Simulation summary

| formula | space group | system | functional | remark | result |
|---|---|---|---|---|---|
| TiZr3N4 | I4/mmm | (100) facet, film thickness 6.7 Å | HSE06 | - | work function φ 2.15 eV |
| MgBeC | F-43m | - | SG4 | - | hole eff. mass (directional harmonic avg.) 0.406 m_e; formation energy referenced to the Fm-3m phases of Mg2C and Be2C 246.4 meV per atom |
| Ti2STe3 | Pm | - | r2SCAN+D3(BJ) | - | cell parameter a 6.371 Å; cell parameter along the b axis 3.669 Å; unit-cell edge length c 6.549 Å; density 5.539 g/cm3; average nearest-neighbor distance 2.585 Å; cell angle beta (conventional cell) 90.88 ° |
| ScAgAs2 | - | (101) film, about 11 Å thick (on the ordered crystal's own axes), with Li for the outermost Ag | r2SCAN | - | work function φ 3.12 eV |
| Ti3Sc5N8 | R-3m | In_{Sc} (site 1 of 3), dopant: In, 10% | r2SCAN | - | cell parameter a 6.218 Å; unit-cell edge length c 15.25 Å; average of the 6 shortest interatomic distances from the doping site 2.237 Å; ΔV/V (per-atom volumes) 0.966 % |
| NiCuTi4 | P4/mmm | - | PET-OMat-S (machine-learned potential) | - | c44 82.22 GPa; Poisson's ratio from the Hill-averaged bulk and shear moduli 0.317; aggregate compressional wave velocity VP 5.861 km s⁻¹; S-wave velocity of the polycrystalline material 3.033 km s⁻¹; Debye temperature (elastic) 409.4 K |
| Mo4W3Ta | Immm | - | PBEsol | - | incompressibility 287 GPa |
| Pt2S3Se | - | Te substituting for S (site 1 of 3) in a sheet, 16.7% Te | HSEsol | - | calculated widest DOS gap near the Fermi level EF 1.913 eV; calculated energy gap between occupied and unoccupied states 1.913 eV |
| Sn4TiSe10 | C2/m | 2D slab, 2L | LDA | - | valence band maximum below the vacuum level 5.82 eV |
| Ni3Pt | R-3m | (11-20) facet, film thickness 6.5 Å | BEEF-vdW | - | calculated energy gap 0.00 eV |
| Zn2Ca2Sr | P4/mbm | Cd_{Ca}, dopant: Cd, 25% | HISS | - | DOS within ~0.4 eV of EF 0.580 states/eV per atom |
| Ti4GeC2P | P-6m2 | - | PBEsol | - | DOS within ~0.4 eV of EF 0.416 states/eV per atom |
| Ir2Ca3Ge4 | C2/m | (010) facet, film thickness 8.6 Å | r2SCAN | - | DOS within ~0.2 eV of EF 0.388 states/eV per atom |
| Ge7S3SeTe3 | P1 | Sn substituting for Ge (site 3 of 7), 1 in 14 | PBEsol | - | ΔE_sub -0.03 eV |
| Pd3AuIn | Cmcm | (100) surface, 4.6 Å film | HSE06 | doubtful | DOS within ~0.2 eV of EF 0.434 states/eV per atom |
| PbCu2O2 | I41/amd | - | MACE-MPA-0 (machine-learned potential) | - | maximum phonon frequency at Γ (simulation cell) 574.0 cm⁻¹ |